Task: estimate the PBEsol on HSE06 geometries result for Zn_La in hexagonal lanthana in P-3m1 (charge +1, spin 1, about Cs symmetry, nucleus: La with 7 O at 2.35 to 2.81 Å, 2.76 Å from the atom with the most spin, mean of 2 alike) (remark: a lower, rearranged state exists; the isotropic part lacks core polarization).
Answer: isotropic part of the ¹³⁹La hyperfine tensor -5.90 MHz and b(¹³⁹La) (A∥ = a_iso + 2b) -0.43 MHz

Q: What does r²SCAN+rVV10 give for a shorted capacitor of tetragonal (P4mm) KNbO3 (001) between Ru-ended RuAl(001) electrodes (16 cation planes thick, ending in NbO2 below and KO above, CsCl-type RuAl strained to fit the film, abrupt single-domain model, polarized toward the top interface) (remark: not checked against measurements; the electrode is strained by up to 5.8%; sensitive to the k-mesh; carriers spilled into the film in r2SCAN+rVV10, so barriers and fields reflect a pinned band edge, not the interface)?
A: The displacement field D in the middle of the film is 25.5 μC cm⁻².

Task: estimate the harmonic transition-state theory on RPBE//rev-vdW-DF2 result for the reaction CH3OH* → CH3O* + H* on Ir(111) precovered with 7.8 Cl per nm² (1.03 nm² cell) (remark: the layer rearranges into a higher form than its reference, and a lower one may exist; the search may have missed a lower arrangement of the layer).
Answer: lg(k_rev/s⁻¹) at 300 °C, site-normalised, unit coverages 9.3 and log10 of the reactive sticking probability at 300 °C, assuming no blocking by the layer -20.4

Q: What does DFT-HSE06 give for a regular Ge-Ge bond with added H near the interface of nitrided GeO2 on Ge(001) (1.1 Å into the Ge from interface 2) (remark: one site in one model; shallow levels aren't counted; the passivant doesn't stay bonded at the defect; the defect moves or rebonds away from this site; its depth differs with its charge)?
A: The stable defect charge at EF − EV = 0, with EV that of Ge is 1 e and the defect charge state with the Fermi level at the Ge conduction band edge is -1 e.

Task: estimate the DFT-r2SCAN result for the (V_In + Sn_In) complex in CuAu-I ordered In0.5Ga0.5As (In and Ga in alternate (001) planes (the real alloy is mostly random), charge -2, atom: As with 2 Ga at 2.45 Å and 1 In at 2.61 Å, 2.2 Å from the defect).
Answer: net Bader charge on As in the ground state -0.54 e and change in As Bader charge relative to the perfect crystal 0.15 e

Q: What does ωB97M-V//ωB97X-D3(BJ) give for the gas-phase dissociation MnCp(CO)(PF3) → MnCp(CO) + PF3 (remark: not checked against measurements; a ground state's spin is unsure)?
A: The bond strength (BDE, 0 K) is 0.85 eV.

Task: estimate the DFT-PBEsol result for Si,Sn-codoped polar orthorhombic HfO2 (Pca2₁) with 6.25% Si and 6.25% Sn on the cation sites (stress-free, one quasi-random Hf28Si2Sn2O64 cell, single domain, axis 1 the long one and 3 along the polarization as counted from fluorite) (remark: not checked against measurements; the polar phase is strongly distorted).
Answer: C11 226 GPa, C22 366 GPa, C33 347 GPa, C23 130 GPa, C13 53 GPa and C12 108 GPa

Task: estimate the harmonic transition-state theory on rev-vdW-DF2 result for W–C6H6 bond cleavage in adsorbed W(C6H6), giving W* + C6H6*, on W(110) (remark: this method missed its lab check on barriers).
Answer: lg(k_rev/s⁻¹) at 300 °C, site-normalised, unit coverages 8.3

Q: What does DFT-r2SCAN give for an O vacancy with 2 N in place of 2 O beside it near the interface of orthorhombic Hf0.5Zr0.5O2(100) on amorphous Al2O3 (0.0 Å into the amorphous Al2O3 from interface 1) (remark: one site in one model; a metastable level in HSE06; the glass itself may hold the carrier; involves a charge at which two N have bonded as N2 or its anion; the defect moves or rebonds away from this site; a nearby site is lower; a lower state of another sort isn't counted; includes a wider rearrangement of the stack; its depth differs with its charge; the same calculation in HSE06 missed its lab check)?
A: The Et − EV (+6/+5, o-Hf0.5Zr0.5O2) is 0.57 eV.

Q: What does rev-vdW-DF2 give for an ordered monolayer of the carboxylic acid C7H5F9O2 (R-COOH → RCOO* + ½ H2, R = 1H,1H,2H,2H-perfluorohexyl) on bare Mo(110) (2.86 molecules per nm², 1 per cell) (remark: not checked against measurements; a carboxylate has bent over, and binds through its carbon too)?
A: The monolayer formation energy per molecule from the uncoated substrate and the vapor (negative values favorable) is -2.70 eV and the grafting energy per unit area from the vapour onto the ungrafted surface (negative = favourable) is -7.7 eV/nm².

Q: What does rev-vdW-DF2//r²SCAN+rVV10 give for the reaction Pd* + 2 Cl* + H2(g) → Pd vacancy + PdHCl(g) + HCl(g) at a top Pd atom (originally bonded to 4 Cl) on α-PdCl2(110) surface (1.55 nm² cell) (remark: r2SCAN+rVV10 missed its lab check on which materials etch)?
A: The ΔE_overall per atom removed is 4.73 eV.

Task: estimate the PW6B95-D3(BJ)//ωB97X-D3(BJ) result for the reactant complex of the gas-phase protolysis TiCl4 + CH3C(O)OH → Ti(CH3C(O)O)Cl3 + HCl (singlet) (remark: not checked against measurements).
Answer: H(298 K) − ΣH(free reactants, 298 K) -45.7 kJ mol⁻¹

Q: What does optB86b-vdW give for a 5-layer stack of H-MoTe2 in AbA BcB CaC BcB CaC stacking (sites lettered from the bottom, anions in capitals) (remark: not checked against measurements)?
A: The avg. ESP at layer 2 atoms minus avg. ESP at layer 1 atoms (bottom-up numbering) is -46.9 mV, the avg. ESP at layer 3 atoms minus avg. ESP at layer 2 atoms (bottom-up numbering) is -53.2 mV, the avg. ESP at layer 4 atoms minus avg. ESP at layer 3 atoms (bottom-up numbering) is 49.7 mV and the avg. ESP at layer 5 atoms minus avg. ESP at layer 4 atoms (bottom-up numbering) is -60.6 mV.

Q: What does r²SCAN on r²SCAN+rVV10 geometries give for a C atom (in CH3O; bonded to 3 H and O) of the adsorbed product of the step MeOH → OMe* + H* (MeOH dissociates at a bond to H) on bare TiN (100) substrate (coverage 0.86 per nm²) (remark: the program warned about the relaxation's electronic state; the product may have lower forms)?
A: The C Bader charge (ground state) is 0.54 e.

Q: What does DFT-r2SCAN give for Pca2₁ Hf0.5Zr0.5O2 with 6.25% Sr on cation sites, compensated by vacancies on 3.12% of O sites (clamped to the polar phase's (111) plane at +2% biaxial strain, in its own lowest orientation, one quasi-random Hf15Zr15Sr2O62 cell) (remark: not checked against measurements; the best-oriented polar phase is strongly distorted)?
A: The min(apc, bpc, cpc) is 5.123 angstrom, the bpc (apc ≤ bpc ≤ cpc) is 5.151 angstrom and the longest pseudocubic lattice parameter is 5.282 angstrom.

Q: What does r²SCAN+rVV10 give for Ca,Mo-codoped polar orthorhombic ZrO2 (Pca2₁) with 6.25% Ca and 6.25% Mo on the cation sites (stress-free, one quasi-random Zr28Ca2Mo2O64 cell)?
A: The ECN of O is 3.2 and the average length of bonds to O is 2.124 angstrom.